{"formula": "α-cristobalite SiO2(101) with 4.9 single silanols per nm²", "case": "etch step (*O)Si(CH3)3 + HF(g) + H2O(g) → *OH + H2O(g) + SiF(CH3)3(g) (HF breaking the last Si-O back bond, with H2O as the proton's relay), 1.63 nm² cell", "xc": "transition-state theory on RPBE//r2SCAN+rVV10", "remark": "r2SCAN+rVV10 missed its lab check on barriers", "log10 of the rate constant in s⁻¹ for reaction from the adsorbed state at 25 °C": -15.6, "log10 of the rate constant in s⁻¹ for reaction from the adsorbed state at 250 °C": -3.8, "log10 of the rate constant in s⁻¹ for reaction from the adsorbed state at 600 °C": 2.4}